First-principles data

transition-state theory on r²SCAN+rVV10 gives the reaction O-H* + RuCpEt(CO)2 → O-Ru(C5H5)(CO)2* + C2H6 (RuCpEt(CO)2 = dicarbonyl(cyclopentadienyl)(ethyl)ruthenium) on SiOCH, modeled as methylated amorphous SiO2 with 2.8 Si-CH3 and 1.4 OH per nm² (1.45 nm² cell, gas at 10 Pa) (remark: this method missed its lab check on sticking probabilities; a lower path may exist; one patch of a glass that a learned potential made; the slab may have a lower form; with estimated vibrations) a log10 of net reaction events per site per second at 150 °C, disregarding competing reactions of -11.3, a log10 of net reaction events per site per second at 250 °C, disregarding competing reactions of -9.4, a log10 of net reaction events per site per second at 350 °C, disregarding competing reactions of -8.1 and a log10 of net reaction events per site per second at 450 °C, disregarding competing reactions of -7.1.